{"compound": "an α-In2Se3-type monolayer of In2SeTe2 (Se-In-Te-In-Te from the bottom)", "system": "relaxed from a polar start, fourfold metal below and sixfold above", "method": "DFT-PBEsol", "remark": "not checked against measurements; rough, as the gap is nearly or fully closed; another form is lower than the polar one", "distance between the top and bottom atomic planes [Å]": 7.20, "z_X,mid − (z_M1 + z_M2)/2 [Å]": 0.464, "vertical 2D polarization (up is positive) [pC/m]": -5.82, "ΔV (vacuum above minus vacuum below) [V]": -0.657}
{"compound": "Pca2_1 HfO2 (001) slab in vacuum (3 cation layers)", "system": "c as the polar axis, 1×2 slab, 1 O²⁻ removed from the negative side and placed on the positive side in each 52 Å² cell", "method": "LDA on r²SCAN+rVV10 geometries", "remark": "not checked against measurements; the bare film is only metastable; it may have no barrier to the lower form; only metastable", "formation energy per surface charge pair, referenced to the bare film (negative values are favorable) [eV]": -2.053}
{"compound": "β-Ga2O3 (010) surface without adsorbates", "system": "surface Ga atom (bonded to 3 O, and to C of the adsorbate; 0.1 Å above the adsorbate-free surface's top heavy atom; one of 2 alike) beside reacted AlMe3 (split into C2H6Al (on Ga and O) and CH3 (on Ga)), at a coverage of 0.73/nm²", "method": "PBEsol ΔSCF on r²SCAN+rVV10 geometries", "remark": "its lab check passed, but had no case like this; the surface is metastable, as it has a lower form; other products may be lower", "Ga 2p3/2 CLS relative to the substrate component [eV]": -0.17}
{"compound": "SiH3N(CH3)2* → N(CH3)2* + SiH3* over CoSi(100) terminated by Co and Si, iPr-amd precoverage 1.3 nm⁻²", "system": "1.56 nm² cell, iPr-amd: N,N'-diisopropylacetamidinate", "method": "harmonic transition-state theory on rev-vdW-DF2", "remark": "this method missed its lab check on clean surfaces' barriers; the program warned about an electronic state; only an estimate, as no saddle converged; may be too fast, as any rise to the separated fragments isn't counted", "common logarithm of the reaction probability per surface collision from the gas phase at 300 °C, layer blocking not included": -4.7}
{"compound": "hydroxylated hexagonal La2O3(0001) (10.0 OH/nm²)", "system": "surface O atom (bonded to H and 2 La, and to Zr of the adsorbate; level with the adsorbate-free surface's top heavy atom) beside the adsorbed product of the step O-H* + O-Zr(NMe2)3* → (O)2Zr(NMe2)2* + HNMe2 (earlier: Zr(NMe2)4 binds at O-H and loses NMe2 as HNMe2), at a coverage of 0.83/nm²", "method": "r²SCAN on r²SCAN+rVV10 geometries", "remark": "one of several forms of this termination; the surface is metastable, as it has a lower form; the product may have lower forms", "Bader charge on O in the ground state [e]": -1.36}
{"compound": "amorphous silicon oxycarbide with 9% C and no H (modelled as Si42C10O64)", "system": "reaction Si-C + HCl → Si-Cl + H-C of one molecule with one Si-C bond, at one 1.89 Å bond picked as typical, with the attacked Si bonded to 2 O and 2 C, and the leaving C to 4 Si at angles of 84°, 103° and 112° to the bond", "method": "r²SCAN+rVV10", "remark": "barely checked against measurements; the glass is a bond-switching model; other bonds change too; probably about 0.2 eV too low, to judge by coupled cluster on molecules", "energy of the transition state with respect to the separated reactants (free molecule and glass) [eV]": 4.23, "activation energy E_a from the lowest-energy pre-reaction state at the bond [eV]": 2.73}
{"compound": "amorphous SiO2 (4.1 F nm⁻²)", "system": "ligand transfer F* + Zn(CH3)2 → CH3* + ZnF(CH3), which hands CH3 to a top Si atom (originally bonded to 3 O and 1 F), lateral cell area of 1.45 nm²", "method": "transition-state theory on ωB97M-V//r²SCAN+rVV10 with a CCSD(T) cluster correction", "remark": "r2SCAN+rVV10 missed its lab check on barriers; one patch of a glass that a learned potential made; the surface is metastable, as it has a lower form", "base-10 logarithm of the forward rate per unoccupied site in s⁻¹, from the gas at 1 Torr, 150 °C": -13.3, "base-10 logarithm of the forward rate per unoccupied site in s⁻¹, from the gas at 1 Torr, 250 °C": -10.5, "base-10 logarithm of the forward rate per unoccupied site in s⁻¹, from the gas at 1 Torr, 350 °C": -8.5, "log10 of the unimolecular rate constant in s⁻¹ at 150 °C, adsorbed state to transition state": -6.8, "log10 of the unimolecular rate constant in s⁻¹ at 250 °C, adsorbed state to transition state": -3.2, "log10 of the unimolecular rate constant in s⁻¹ at 350 °C, adsorbed state to transition state": -0.8}
{"compound": "an antiparallel bilayer of CdI2-type ZnCl2 on GaS in AbbA CbA stacking", "system": "sites lettered from the bottom, anions in capitals, strained to a common lattice", "method": "DFT (LDA)", "remark": "not checked against measurements", "E_VBM − E_vac (top side) [eV]": -6.313, "E_CBM w.r.t. the vacuum above the top surface [eV]": -3.895}
{"compound": "bare Rh(111)", "system": "surface Rh atom (bonded to 9 Rh, and to C of the adsorbate; level with the adsorbate-free surface's top heavy atom) beside intact adsorbed RuCp2, coverage 1.01 per nm²", "method": "r²SCAN on r²SCAN+rVV10 geometries", "remark": "partly dissociated, with a bond stretched by over 18%; at best metastable, as a reacted form is lower", "Bader charge on Rh in the ground state [e]": 0.06, "atoms-in-molecules (AIM) charge on Rh with the core vacancy present and its charge counted [e]": -0.07}
{"compound": "rock salt AlN with C on 2.08% of the anion sites and O on 2.08% of the anion sites", "system": "stress-free, Al48CN46O cell", "method": "HSE06 on r²SCAN+rVV10 geometries", "remark": "this method missed its lab check", "calculated E_gap (counting any defect levels) [eV]": 5.78}
{"compound": "Rh self-diffusion along the coincidence interface of Rh(111) with N-terminated wurtzite AlN(000-1)", "system": "surface cell ratio 4:3, misorientation 30°, ε1 = -0.1% and ε2 = -0.1% in AlN", "method": "RPBE", "remark": "the same calculation in r2SCAN missed its lab check; an idealized interface", "vacancy formation energy E_v^f (Rh) [eV]": 0.36}
{"compound": "titanium", "space_group": "P63/mmc, #194", "system": "(0 1 -1 11) face, unreconstructed (0001) vicinal", "method": "RPBE on rescaled PBEsol geometries", "remark": "not checked against measurements", "work function φ [eV]": 3.92}
{"compound": "amorphous ternary oxide containing gallium and zinc in a mole ratio of 1 to 2", "system": "Zn atom (neighbours O at 1.97, 2.02 and 2.03 Å; H at 1.62 Å; nearest metal Zn at 2.72 Å; 1.62 Å from the defect) at an O vacancy with one H 2.8 Å away (charge -1; as H on metal; the missing O was bonded to 3 Ga; the metals nearest to the vacant site are Ga at 1.5 Å, Ga at 1.6 Å, Ga at 2.5 Å, Zn at 3.3 Å and Zn at 3.7 Å)", "method": "HSE06 ΔSCF on r²SCAN geometries", "remark": "not checked against measurements; a learned potential made the glass; metals trap two of the electrons, and in HSE06 such forms are almost never as stable as charge +1; without the cell's charged background, about 0.2 eV higher per unit of positive charge", "ΔE_B(Zn 2p) with respect to the pristine-film Zn average [eV]": -0.31}
{"compound": "a-InGaZnO (In:Ga:Zn = 5:1:3)", "system": "hydroxyl's O at interstitial H (charge +1)", "method": "LAK with a full core hole on r²SCAN geometries", "remark": "such values missed their lab check; a learned potential made the glass; some sites aren't minima in HSE06; some sites include a lasting rearrangement of the glass", "mean shift of the O K-edge absorption onset relative to the same atom in the defect-free structure (25 sites) [eV]": 1.94, "edge-onset shift ΔE in the O K-edge absorption spectrum versus the same atom in the defect-free host, lowest of 25 sites [eV]": 1.47, "defect-induced shift of the O K-edge XAS onset for the same atom (highest of 25 sites) [eV]": 2.38, "standard deviation (1σ) of the O K-edge absorption onset shift over 25 sites [eV]": 0.27, "O K-edge onset shift relative to the same atom without the defect, averaged over the 8 sites bonded to 2 In and 1 Zn [eV]": 2.03, "O K-edge XAS onset shift versus the same atom in the defect-free cell, averaged over 7 sites with 3 In neighbours [eV]": 1.81}
{"compound": "amorphous ternary oxide containing gallium and zinc in a mole ratio of 1 to 5", "system": "Zn atom (bonded to 5 O at 2.00 to 2.21 Å), non-defective cell, melt-quench realization 3", "method": "LAK on r²SCAN geometries", "remark": "such values missed their lab check; a learned potential made the glass", "⁶⁷Zn NMR quadrupolar coupling parameter C_Q [MHz]": 16.4}
{"compound": "Ge(110), with one H on each top Ge atom, after replacing 6.6 H per nm² by Br", "system": "removal of one surface atom as GeBr2(g), 1.36 nm² cell", "method": "RPBE//r²SCAN+rVV10", "remark": "not checked against measurements; an upper bound", "lowest removal energy found among the sites, with any ligands supplied by the surface [eV]": 0.42}
{"compound": "zinc-blende InP", "space_group": "F-43m", "system": "Ti on In's site, net spin 0 μB at charge +1 and 1 μB at charge 0", "method": "r²SCAN + one-dimensional multiphonon theory with HSE06 coupling", "remark": "depends on where the coupling is taken; such values missed their lab check badly, and real capture can be far faster", "σ_p(T = 300 K) for direct multiphonon capture of a hole at a defect of charge 0 [cm²]": 7.6e-24}
{"compound": "diamond cubic elemental silicon", "space_group": "Fd-3m, #227", "system": "Mn_i-Au_Si, charge -1, spin 5/2, about C3v symmetry, nucleus: Si with 4 Si at 2.36 Å, 4.51 Å from the atom with the most spin, mean of 3 alike", "method": "PBEsol on HSE06 geometries", "remark": "not a gapped ground state in this method; sensitive to the k-mesh; the isotropic part lacks core polarization", "isotropic ²⁹Si hyperfine parameter A_iso [MHz]": -3.25, "anisotropic part b of the silicon-29 hyperfine interaction (where A∥ = a + 2b) [MHz]": -0.17}
{"compound": "gas-phase dissociative electron attachment e⁻ + InCp3 → InCp2 + Cp⁻", "method": "ωB97M-V//ωB97X-D3(BJ)", "remark": "not checked against measurements", "thermodynamic threshold energy at 0 K [eV]": 0.32}
{"compound": "unmodified aluminum (111)", "system": "ordered monolayer of the thiol C8H18S (R-SH → RS* + ½ H2, R = octyl), 4.15 molecules/nm², 2 per cell", "method": "r²SCAN+rVV10 on rev-vdW-DF2 geometries", "remark": "not checked against measurements", "bare-surface work function Φ_0 [eV]": 4.15}
{"compound": "Ir(111) slab with a p(2×2) array of O adatoms in threefold fcc positions (¼ monolayer)", "system": "surface Ir atom (bonded to 9 Ir, and to O and C of the adsorbate; 1.2 Å below the adsorbate-free surface's top heavy atom) beside intact adsorbed Co(CO)3(NO), at a coverage of 0.98/nm²", "method": "r²SCAN+rVV10", "remark": "partly dissociated, with a bond stretched by over 18%; at best metastable, as a reacted form is lower", "shortest Ir–Ir bond [Å]": 2.65, "longest Ir-Ir bond distance [Å]": 2.77, "distance from surface Ir to the bonded O atom of the adsorbate [Å]": 2.23, "distance from surface Ir to the bonded C atom of the adsorbate [Å]": 2.56}
{"compound": "reaction [MoO(OH)3(H2O)] + C2H8O7P2 ⇌ [MoO(C2H6O7P2)(OH)(H2O)2] + H2O in aqueous solution", "system": "ligand, in any protonation state: 1-hydroxyethane-1,1-diphosphonate", "method": "ωB97M-V/SMD//B3LYP-D4 with 12 explicit outer waters", "remark": "not checked against measurements, and ωB97M-V/SMD's mean absolute error on binding constants is 2.5 log units", "log_10 K (25 °C)": 7.4, "standard Gibbs energy of reaction (Δ_rG°) at 25 °C [kJ/mol]": -42.1}
{"compound": "amorphous ternary oxide containing gallium and zinc in a mole ratio of 5 to 1", "system": "O atom (neighbours Ga at 1.83 Å (which has 5 O), Ga at 1.84 Å (4 O), Zn at 2.01 Å (5 O)), defect-free quenched configuration #8, spectral broadening 1 eV, measured ZnO peak used as the energy calibration standard", "method": "r²SCAN with a full core hole", "remark": "such values missed their lab check; a learned potential made the glass", "photon energy at which the O K-edge absorption cross section first reaches 0.25 Mb [eV]": 532.70, "O K-edge absorption centroid position in the 528–548 eV window [eV]": 538.94, "O K-edge NEXAFS peak position (1st of 3) [eV]": 534.6, "E_peak (O K-edge XAS, 2nd of 3 peaks) [eV]": 538.2, "hν at O K-edge XAS peak 3 of 3 [eV]": 546.6}
{"compound": "unmodified copper (110)", "system": "ordered monolayer of the thiol C18H38S (R-SH → RS* + ½ H2, R = octadecyl), 3.72 molecules/nm², 1 per cell", "method": "rev-vdW-DF2", "remark": "this kind of calculation missed its lab check; without the metal adatoms that real thiolates bind; such changes were mostly too negative; a thicker slab binds a little more weakly", "ΔWF upon coating [eV]": -0.68}